First-principles data

niobium phosphide (NbP) in I41md, H_i center
functional: r2SCAN
binding energy E_b of one inserted H atom: 0.10 eV
relaxation volume of one H interstitial: 1.7 Å³
change in the cell's net magnetic moment due to a single hydrogen interstitial: 0.00 Bohr magnetons

weberite-type La3TaO7, H_i center
functional: r2SCAN
binding energy E_b of one inserted H atom: -1.82 eV
relaxation volume of one H interstitial: 4.0 Å³
change in the cell's net magnetic moment due to a single hydrogen interstitial: 1 Bohr magnetons